DFT results

Pd(001)/PbTiO<sub>3</sub>(001)/SrRuO<sub>3</sub>(001) capacitor, listed top to bottom, with SrO-ended SrRuO<sub>3</sub> and tetragonal P4mm PbTiO<sub>3</sub>, in short circuit, 17 cation planes thick, ending in TiO2, cubic perovskite SrRuO3 and fcc Pd strained to fit the film, abrupt single-domain model by r2SCAN+rVV10 (remark: not checked against measurements) => lower principal strain of the bottom electrode to fit the film (positive if tensile) -1.0 %, higher principal strain of the bottom electrode to fit the film (positive if tensile) -1.0 %, lower principal strain of the top electrode to fit the film (positive if tensile) -0.5 %, higher principal strain of the top electrode to fit the film (positive if tensile) -0.5 %